Calculated properties

| Crystal | Case | Functional | Remark | Result |
|---|---|---|---|---|
| O_i near the a-Al2O3/a-In3GaZn2O8 interface | 2.8 Å into the amorphous In3GaZn2O8 from interface 1, bonded to 1 In + 1 O + 1 Zn at charge +2, bonded to 1 Al + 2 In + 1 Zn at charge -2 | HSE06 | one site in one model; not converged with the cell's size; its depth differs with its charge; this method missed its lab check | Hubbard U of the defect level, U_eff, with q = 0 as the middle charge state 1.13 eV; Hubbard U of the defect level, U_eff, with q = -1 as the middle charge state -1.74 eV |
| interstitial H near the Si(001)/HfO2 interface | 7.9 Å into the Si from interface 2, the lower (001) face of Si against HfO2, bonded to 2 Si at charge +1, bonded to 1 Si at charge -1 | HSE06 | one site in one model; its depth differs with its charge; this method missed its lab check | Hubbard U of the defect level, U_eff, with q = 0 as the middle charge state -0.13 eV |
| Si vacancy close to the SiO2/strained Si0.75Ge0.25(001) interface (in-plane lattice constant of Si) | 3.5 Å into the Si0.75Ge0.25 from interface 1, at a site bonded to 1 Ge + 3 Si | TASK | one site in one model; a nearby site is lower; a lower state of another sort isn't counted; includes a wider rearrangement of the stack; not converged with the cell's size; the same calculation in HSE06 missed its lab check | Hubbard U of the defect level, U_eff, with q = 0 as the middle charge state 0.84 eV; Hubbard U of the defect level, U_eff, with q = -1 as the middle charge state 0.07 eV |
| substitutional C on the Si site near the SiO2/4H-SiC(1-100) interface | 0.3 Å into the 4H-SiC from interface 2, at a site bonded to 3 C + 1 O | TASK | one site in one model; includes a wider rearrangement of the stack; the same calculation in HSE06 missed its lab check | Hubbard U of the defect level, U_eff, with q = +1 as the middle charge state -0.63 eV |
| near-interface O vacancy in a-SiO2/β-Ga2O3(010) | 0.9 Å into the β-Ga2O3 from interface 1, at a site bonded to 3 Ga | TASK | one site in one model; the same calculation in HSE06 missed its lab check | Hubbard U of the defect level, U_eff, with q = +1 as the middle charge state -0.32 eV |
| interstitial H near the interface of amorphous La2O3 on amorphous SiO2 | 2.4 Å into the amorphous SiO2 from interface 1, bonded to 1 O at charge +1, bonded to 1 Si at charge -1 | HSE06 | one site in one model; includes a wider rearrangement of the stack; not converged with the cell's size; this method missed its lab check | Hubbard U of the defect level, U_eff, with q = 0 as the middle charge state -2.12 eV |
| O interstitial in amorphous In-Ga-Zn-O (In:Ga:Zn = 1:2:1) | at a site where it rests at charge 0 as a peroxide ion, with O bonded to Ga at 1.91 Å, Zn at 1.94 Å, and O bonded to Ga at 1.87 Å | HISS | a learned potential made the glass; not checked against measurements, and a related check on crystals missed; a single hole may be bound too weakly; one site in one model; includes a lasting rearrangement of the glass | correlation energy U -0.82 eV |
| O_i near the a-HfO2/a-InGaZnO4 interface | 5.9 Å into the amorphous InGaZnO4 from interface 2, bonded to 1 In + 1 O + 1 Zn at charge 0, bonded to 1 Ga + 1 In + 1 Zn at charge -2 | HISS | one site in one model; its depth differs with its charge; the same calculation in HSE06 missed its lab check | Hubbard U of the defect level, U_eff, with q = -1 as the middle charge state -1.31 eV |